{"formula": "TiSnSe", "sg": "P3m1", "xc": "MACE-MPA-0 (machine-learned potential)", "single-crystal elastic constant C11 [GPa]": 75.96, "single-crystal elastic constant C12 [GPa]": 26.98, "single-crystal elastic constant C13 [GPa]": 7.01, "single-crystal elastic constant C33 [GPa]": 27.02, "single-crystal elastic constant C44 [GPa]": -14.02}
{"formula": "Ca2AuInO4", "sg": "P4/mmm", "xc": "MACE-MPA-0 (machine-learned potential)", "single-crystal elastic constant C11 [GPa]": 216.2, "single-crystal elastic constant C12 [GPa]": 159.1, "single-crystal elastic constant C13 [GPa]": 5.88, "single-crystal elastic constant C33 [GPa]": 123.6, "single-crystal elastic constant C44 [GPa]": -1.20}
{"formula": "HfMo2N3", "sg": "P-3m1", "xc": "SevenNet-0 (machine-learned potential)", "remark": "doubtful: it relaxed to a cell whose proportions differ from the given one's by over 8%", "single-crystal elastic constant C11 [GPa]": 267.2, "single-crystal elastic constant C12 [GPa]": 270.2, "single-crystal elastic constant C13 [GPa]": 240.8, "single-crystal elastic constant C33 [GPa]": 290.1, "single-crystal elastic constant C44 [GPa]": 63.79}
{"formula": "Ti5VC4", "sg": "P-3m1", "xc": "PET-OMat-S (machine-learned potential)", "single-crystal elastic constant C11 [GPa]": 351.3, "single-crystal elastic constant C12 [GPa]": 76.46, "single-crystal elastic constant C13 [GPa]": 48.79, "single-crystal elastic constant C33 [GPa]": 328.6, "single-crystal elastic constant C44 [GPa]": -61.01}
{"formula": "HfSi2C2Sn", "sg": "P3m1", "xc": "PET-MAD-S 1.6 (machine-learned potential)", "single-crystal elastic constant C11 [GPa]": 284.1, "single-crystal elastic constant C12 [GPa]": 133.1, "single-crystal elastic constant C13 [GPa]": 43.93, "single-crystal elastic constant C33 [GPa]": 306.2, "single-crystal elastic constant C44 [GPa]": -1487}
{"formula": "Na3CuI4", "sg": "R-3m", "xc": "PET-OMat-S (machine-learned potential)", "single-crystal elastic constant C11 [GPa]": -24.85, "single-crystal elastic constant C12 [GPa]": 70.92, "single-crystal elastic constant C13 [GPa]": 13.06, "single-crystal elastic constant C33 [GPa]": 35.35, "single-crystal elastic constant C44 [GPa]": 1.29}
{"formula": "Ta", "sg": "Fm-3m", "xc": "DFT-PBEsol", "remark": "doubtful: the cell is unstable against strain in DFT", "single-crystal elastic constant C11 [GPa]": 107.8, "single-crystal elastic constant C12 [GPa]": 246.5, "single-crystal elastic constant C44 [GPa]": 54.28}
{"formula": "In2S2Te", "sg": "I4/mmm", "xc": "PET-MAD-S 1.6 (machine-learned potential)", "single-crystal elastic constant C11 [GPa]": 27.43, "single-crystal elastic constant C12 [GPa]": 97.58, "single-crystal elastic constant C13 [GPa]": 54.59, "single-crystal elastic constant C33 [GPa]": 72.12, "single-crystal elastic constant C44 [GPa]": -11.92}